compound & space group & case & functional & remark & result \\
\hline
otherwise hydrogen-terminated Si(111) surface & - & band of the antisymmetric Si-H stretch of SiH3 bonded to Si (4 modes per cell) at the reacting site after the step Si2H6(g) → SiH3* + SiH3* (at two neighbouring top atoms (bare Si and bare Si)), cell area 1.2 nm² & rev-vdW-DF2 & the product may have lower forms & harmonic vibrational frequency (intensity-weighted average) 2143 cm⁻¹ \\
wurtzite ZnO & P63mc & Ir on Zn's site, charge +2, spin 1/2, about Cs symmetry, nucleus: O with 1 Ir at 1.92 Å and 3 Zn at 2.03 to 2.11 Å, 1.92 Å from the atom with the most spin & HSE & sensitive to the k-mesh & ¹⁷O hyperfine coupling (A_xx + A_yy + A_zz)/3 -24.5 MHz; ¹⁷O anisotropic HFCC A_aniso (A∥ = A_iso + 2A_aniso) -16.4 MHz; ¹⁷O NQCC 5.30 MHz; EFG asymmetry parameter η 0.13; spin-up minus spin-down electron count in the atom's Voronoi cell 0.090 electrons; s contribution to the site's PAW-sphere spin magnetisation 0.003 electrons \\
wet-etch step in which aqueous F⁻ breaks the Hf-O bond of the HfO₂ cluster model Hf(OH)₃-OHf(OH)₃ & - & with 4 extra explicit water molecules and 1 M etchant, route where the new group first attaches to the metal & ωB97M-V/SMD//B3LYP-D4 & this method missed its lab check; the metal has fewer neighbors than in many solids, so may react far more easily than its film; the metal may hold too few waters; ωB97M-V's barriers on metals are below measured ones; forms with a further bridge, which can be much lower, were left out & gas-phase electronic contribution to the activation free energy at 25 °C 41.7 kJ mol⁻¹; continuum solvation contribution to the Gibbs energy of activation at 25 °C 10.0 kJ mol⁻¹; zero-point vibrational energy (ZPVE) contribution to the Gibbs energy of activation at 25 °C 1.1 kJ mol⁻¹; thermal contribution to the activation enthalpy (excluding zero-point energy) at 25 °C -3.5 kJ mol⁻¹; entropic barrier −TΔS‡ at 25 °C 8.1 kJ mol⁻¹ \\
Ti(N(CH₃)₂)3 on Ti₅Si₃ (0001), Si/Ti-terminated & - & - & rev-vdW-DF2 & the program warned about an electronic state & sum of net atomic Bader charges over the adsorbate -0.36 e; ΔWF on adsorption, 1.44 nm² per adsorbate -0.88 eV; ω_max of the adsorbate (harmonic) 3038 cm⁻¹ \\
atomic H on the Cu(100) surface & - & the most weakly bound atom of an adsorbed layer of 15.4 H atoms/nm² (9 per cell), with the others left on the surface, most stable site & rev-vdW-DF2 & - & H local vibrational mode (LVM) frequency, lowest of three, host frozen 528 cm⁻¹; H local vibrational mode (LVM) frequency, middle of three, host frozen 727 cm⁻¹; H local vibrational mode (LVM) frequency, highest of three, host frozen 728 cm⁻¹ \\
dried amorphous SiO2, with strained, exposed Si and 1.4 free OH per nm² & - & N atom (bonded to 2 H and C, and to Si of the surface; donating an H bond to O) of intact adsorbed (3-aminopropyl)triethoxysilane, coverage 0.69 per nm² & r²SCAN ΔSCF on r²SCAN+rVV10 geometries & not checked against measurements; one small patch, and a learned potential made the glass; the surface is metastable, as it has a lower form & core-level N 1s binding-energy shift (relative to N bonded to 2 H and C in gaseous APTES) 2.39 eV; initial-state part of the N 1s shift (relative to N bonded to 2 H and C in gaseous APTES) 3.51 eV; final-state (screening) part of the N 1s shift (relative to N bonded to 2 H and C in gaseous APTES) -1.12 eV \\
Pb2ZrTiO6 & R3m & Pt on Pb's site, on the 3a site with 9 O neighbours at a mean 2.77 Å & r²SCAN & - & Bader charge on Pt for defect charge state q = +4 1.26 e; Bader charge on Pt for defect charge state q = +3 1.10 e; Bader charge on Pt for defect charge state q = +2 0.96 e; Bader charge on Pt for defect charge state q = 0 0.76 e \\
reaction step Ta(NH₃)I₅(ad) → Ta(NH₂)(HI)I₄(ad) over ε-TaN(101̄1) with nitrogen termination & - & - & RPBE//rev-vdW-DF2 & the path may rise further; only an estimate, as no saddle converged; further bonds break past the saddle; the top lies below the separated reactants or products & forward barrier E_a,fwd, referenced to the adsorbed reactant 0.81 eV \\
Si₃N₄ on the polar planes of Al₀.₂₅Ga₀.₇₅N & - & N atom (bonded to 2 H at 1.03 to 1.04 Å, 1 Si at 1.79 Å and 1 Ga at 1.99 Å; bonded to the added H; 1.2 Å into the amorphous Si3N4 from the interface at the metal face (0001) of Al0.25Ga0.75N) at interstitial H (charge +1; 1.8 Å into the amorphous Si3N4 from the interface at the metal face (0001) of Al0.25Ga0.75N) in a stack & HSE06 ΔSCF & atoms' shifts narrowly missed their lab check; one small model of the interface; includes a wider rearrangement of the stack; a bond of the stack has broken; not converged with the cell's size & N 1s core-level shift (CLS) referenced to the same atom in the defect-free cell 0.05 eV \\
monoclinic zirconia & P2₁/c, #14 & niobium–fluorine defect pair (Nb_Zr–Fᵢ), charge +1, spin 1/2, about C1 symmetry, nucleus: Zr with 7 O at 2.07 to 2.29 Å and 1 F at 2.25 Å, 2.22 Å from the atom with the most spin & HSE & a lower, rearranged state exists; the isotropic part is numerically unsure by about 3 MHz; the isotropic part lacks core polarization & isotropic component of the ⁹¹Zr hyperfine tensor 3.65 MHz \\
a-InGaZnO (In:Ga:Zn = 1:1:2) & - & In atom (bonded to 6 O; 3.72 Å from the defect) at an O vacancy holding two H (charge 0; as two H on metals; the missing O was bonded to 1 In, 1 Ga and 2 Zn; nearest metals In at 2.1 Å, Zn at 2.1 Å, Zn at 2.1 Å, Ga at 2.5 Å and Zn at 3.4 Å) & r²SCAN & such values missed their lab check, which had only other elements; a learned potential made the glass & quadrupole coupling constant C_Q of ¹¹⁵In 153 MHz; EFG asymmetry parameter η 0.38 \\
the gas-phase abstraction Nb((CH3)3CN)(N(CH3)2)3 + OH → Nb(CH3C(CH2)(CH3)N)(N(CH3)2)3 + H2O & - & - & transition-state theory with Eckart tunneling on ωB97M-V//ωB97X-D3(BJ) & not checked against measurements; overstated, as the saddle lies below the reactants; the pair may be trapped as a complex & base-10 logarithm of the limiting high-pressure rate constant k_∞ in cm³ molecule⁻¹ s⁻¹ at 100 °C -12.4; base-10 logarithm of the limiting high-pressure rate constant k_∞ in cm³ molecule⁻¹ s⁻¹ at 200 °C -12.5; base-10 logarithm of the limiting high-pressure rate constant k_∞ in cm³ molecule⁻¹ s⁻¹ at 300 °C -12.6; base-10 logarithm of the limiting high-pressure rate constant k_∞ in cm³ molecule⁻¹ s⁻¹ at 400 °C -12.6 \\
gas-phase dissociative electron attachment e⁻ + Te(tBu)Cl → TeCl⁻ + tBu & - & - & PBE0-D3(BJ)//ωB97X-D3(BJ) & not checked against measurements & thermochemical reaction threshold ΔE(0 K) -0.27 eV \\
monoclinic gallium oxide & - & calcium–gallium defect pair (Ca_Ga–Gaᵢ), charge +1, spin 1/2, on the Ga site with 6 O at a mean 2.00 Å, about C1 symmetry, nucleus: O with 4 Ga at 1.89 to 2.11 Å, 1.89 Å from the atom with the most spin & HSE & this charge is never the stable one & l = 1 component of the spin population in the atom's PAW sphere 0.047 electrons \\
perovskite CaTiO3 with 2 Na for Ca and 2 Ta for Ti in 8 formula units & - & one quasi-random cell, stress-free, space group P1, pseudocubic axes a ≤ b ≤ c, single domain at 0 K and fixed strain & r²SCAN+rVV10 with PBEsol's Born charges and ε∞ & this method missed its lab check; the perovskite cell's tilts and polarity may come from its cation order; the cell is polar, so this may be a frozen ferroelectric's response; its force constants are noisier than usual; r2SCAN+rVV10 overestimates undoped CaTiO3's permittivity & field-induced polarization along a at 1 MV/cm (softer sense) 11.98 μC/cm²; stored energy density ∫E dP from 0 to 1 MV/cm along a, in the softer sense 4.88 J/cm³ \\
aqueous cleavage of the Zn-O bond of Zn(OH)(H2O)2-OZn(OH)(H2O)2 (a cluster model of an oxide of In, Ga, Zn or Sn, such as IGZO or ITO) by HO2⁻ (keeping its O-O bond) & - & with 3 extra explicit water molecules and 1 M etchant, route where the new group first attaches to the metal & r²SCAN-D4/SMD//B3LYP-D4 & this method missed its lab check; in ωB97M-V/SMD it lies below a neighboring minimum, so is no barrier from that side; includes the metal's uptake of water; the metal may hold too few waters; forms with a further bridge, which can be much lower, were left out & relative Gibbs energy of TS1 (Zn-O bond forming and H transfer, 25 °C, separated reactants taken as zero) -44.4 kJ mol⁻¹ \\
C & Fd-3m & Rh on C's site, charge 0, spin 1/2, about C3v symmetry & HSE & - & total carbon spin population 0.71 electrons; total rhodium spin population 0.29 electrons \\
substrate-free Hf₀.₅Zr₀.₅O₂ film with a thickness of 6 cation layers, cut parallel to the (100) plane of the polar Pca21 crystal & - & polar axis c, Hf and Zr in alternate planes, 1×2 cell, bare, doped with 1 La for Hf and 1 interstitial H per 51 Å² cell, dopants in the second cation layer at the face with the lower vacuum level before doping & r²SCAN+rVV10 & not checked against measurements; includes a move of the H to the surface & layer-resolved mean bond-vector change on doping, cation layer 1 from the higher-E_vac face of the pristine film 0.00 Å; layer-resolved mean bond-vector change on doping, cation layer 2 from the higher-E_vac face of the pristine film 0.01 Å; layer-resolved mean bond-vector change on doping, cation layer 3 from the higher-E_vac face of the pristine film 0.02 Å; layer-resolved mean bond-vector change on doping, cation layer 4 from the higher-E_vac face of the pristine film 0.08 Å; layer-resolved mean bond-vector change on doping, cation layer 5 from the higher-E_vac face of the pristine film 0.22 Å; layer-resolved mean bond-vector change on doping, cation layer 6 from the higher-E_vac face of the pristine film 0.24 Å \\
pentane-2,4-dionate on the Rh(100) surface & - & 1.16 nm² cell, acac: acetylacetonate & RPBE//rev-vdW-DF2 & not checked against measurements & mean formation energy per adsorbate at 0.9 per nm², referenced to CH₄(g), H₂O(g) and H₂(g) 6.23 eV; mean formation energy per adsorbate at 1.7 per nm², referenced to CH₄(g), H₂O(g) and H₂(g) 6.18 eV; mean formation energy per adsorbate at 2.6 per nm², referenced to CH₄(g), H₂O(g) and H₂(g) 6.61 eV; mean formation energy per adsorbate at 3.4 per nm², referenced to CH₄(g), H₂O(g) and H₂(g) 7.31 eV; mean formation energy per adsorbate at 4.3 per nm², referenced to CH₄(g), H₂O(g) and H₂(g) 7.33 eV \\
NbSi₂ (niobium disilicide) & P6₂22, #180 & unsupported nanowire of diameter 1.18 nm with its axis along [21̄1̄0], made, periodic Nb₁₂Si₂₄ cell of 36 atoms, current parallel to the wire, at 300 K & PBEsol + non-self-consistent spin-orbit coupling on rescaled r²SCAN geometries & not checked against measurements; partly reconstructed from the ideal cut; functionals differ widely on its moments; its moments gain little, and may vanish with more k-points; run without spin, though it may be magnetic & conductance in the ballistic limit (Fermi energy shifted by -0.2 eV) 2.45 G₀; conductance in the ballistic limit (Fermi energy shifted by -0.1 eV) 1.78 G₀; conductance in the ballistic limit (Fermi energy shifted by +0.1 eV) 2.30 G₀; conductance in the ballistic limit (Fermi energy shifted by +0.2 eV) 2.20 G₀ \\
MgO & Fm-3m & C on O's site, charge +4, C3v symmetry, local vibrational mode: the highest of 2 & r²SCAN & - & fractional contribution of the defect's carbon atom to the kinetic energy of the mode 0.73; highest single-atom kinetic energy fraction of the mode among 3 O neighbors at 1.47 Å from the defect C atom 0.08; KE(O)/KE(mode) for O at 1.47 Å from defect C (2nd highest ratio of 3 such atoms) 0.07; kinetic energy distribution (KED) fraction for the 3rd most contributing of 3 O atoms located 1.47 Å from the defect C 0.07; angle between ⟨111⟩ and the displacement of the defect C atom 1 degrees \\
O vacancy near the interface of SiO₂ on Si-strained Si₀.₅Ge₀.₅(001) & - & 5.7 Å into the amorphous SiO2 from interface 1, total charge +1, reaction: Si-H-Si → Si-Si + H on a nearby anion & r²SCAN + harmonic transition-state theory & one path at one site in one model; only H's modes are counted; no tunnelling; not checked against measurements & forward-rate isotope ratio, H over D, at T = 125 °C 1.7; forward-rate isotope ratio, H over D, at T = 400 °C 1.5 \\
Mg_i in amorphous ZrSiO₄ & - & charge q = +2, E_F − E_VBM = E_g/2, mean of the per-cell minimum-energy sites & HSE06 on r²SCAN geometries & not checked against measurements; a learned potential made the glass & E_sol (ref. free Mg atom) -5.47 eV \\
AlN (aluminum nitride) & - & calcium–oxygen defect pair (Ca_Al–O_N), charge +1, spin 1/2, about C1 symmetry, nucleus: N with 4 Al at 1.85 to 1.91 Å, 2.81 Å from the atom with the most spin & HSE & - & smallest-magnitude principal value of the ¹⁴N hyperfine tensor 0.19 MHz; principal component of A(¹⁴N) with the second-largest magnitude 0.20 MHz; principal ¹⁴N hyperfine coupling constant of largest magnitude 9.75 MHz; core spin-polarisation contribution to the ¹⁴N Fermi contact term -3.03 MHz \\
bixbyite In2O3 & Ia-3 & Re on In's site, on the In site with 6 O neighbours at a mean 2.18 Å, net spin 2 μB at charge +2 and 3 μB at charge +1, in a metastable form at charge +2 & HSE & the host also self-traps holes; such barriers missed their lab check, and real ones can be far lower & Marcus barrier for valence-band hole capture by the +1 charge state 0.21 eV \\
COOH adsorbed on the (0001) surface of ruthenium precovered with 1.3 cod per nm² & - & 1.59 nm² cell, cod: 1,5-cyclooctadiene & r²SCAN+rVV10//rev-vdW-DF2 & the same calculation in rev-vdW-DF2 missed its lab check on clean surfaces & formation energy w.r.t. H₂O(g) + CH₄(g) + H₂(g) 0.96 eV \\
CdTe (cadmium telluride) & - & interstitial zinc atom (Znᵢ) & HSE & a further charge may be stable; a lower state may be missing; this method missed its lab check & highest stable defect charge state 2 e; lowest stable defect charge state 0.00 e \\
amorphous HfO2 with 6.7 OH per nm² & - & B atom (bonded to 3 C, and to O of the surface) of intact adsorbed BMe3, coverage 0.84 per nm² & r²SCAN ΔSCF on r²SCAN+rVV10 geometries & not checked against measurements; one small patch, and a learned potential made the glass & core-level B 1s binding-energy shift (relative to B bonded to 3 C in gaseous BMe3) -3.00 eV; initial-state part of the B 1s shift (relative to B bonded to 3 C in gaseous BMe3) -1.34 eV; final-state (screening) part of the B 1s shift (relative to B bonded to 3 C in gaseous BMe3) -1.66 eV \\
corundum (alumina) & - & yttrium–zirconium defect pair (Y_Al–Zr_Al), global-minimum configuration found for each charge state & HSE & not checked against measurements & Ω_rel at q = 0 25.6 Å^3 \\
the reaction Si3H8* → SiH3SiH2SiH2* + H* on Si-terminated CoSi2(111) precovered with 6.3 CH2CHCH2 per nm² & - & 1.12 nm² cell & RPBE//rev-vdW-DF2 & the surface itself rearranges; the layer rearranges into a higher form than its reference, and a lower one may exist; an adsorbed state may be short-lived; the barrier may be too high, as the path starts above the reactants' lowest state; the search may have missed a lower arrangement of the layer; a lower path may have been missed; only an estimate, as no saddle converged; the top lies below the separated reactants or products & transition-state energy relative to the separately adsorbed products -0.23 eV \\
Mg_5 on one layer of hexagonal BN (h-BN) & - & most favorable adsorption geometry found, cluster unreacted with the surface & GGA-PBEsol & the same calculation in r2SCAN+rVV10 missed its lab check; a larger cell may hold a lower, longer shape & energy gain per atom on clustering of isolated adatoms (positive if clustering is favourable) 0.44 eV; detachment energy of one atom to an isolated adatom 0.49 eV; energy per atom relative to the bulk metal 1.21 eV; E_b = (E_slab + n E_atom − E_cluster/slab)/n 0.51 eV; binding energy relative to separate adsorbed clusters of 3 and 2 atoms (positive if bound) 1.34 eV \\
amorphous In-Ga mixed oxide with a molar In-to-Ga ratio of 1:5 & - & O atom (bonded to 3 Ga; 3.91 Å from the defect) at an O vacancy (charge 0; the missing O was bonded to 3 Ga; nearest metals Ga at 1.5 Å, Ga at 1.8 Å, Ga at 2.4 Å, Ga at 2.9 Å and In at 3.6 Å) & r²SCAN & not checked against measurements; a learned potential made the glass; with the core hole its sign may differ & ΔE_B(O 1s, initial state) with respect to the pristine-film O average 0.22 eV; initial-state O 1s core-level binding energy shift relative to the same atom in the defect-free structure -0.01 eV \\